Q: What does r²SCAN+rVV10 give for BiPtSr2 in Fm-3m, No. 225?
A: The cell volume per atom is 29 Å³ per atom.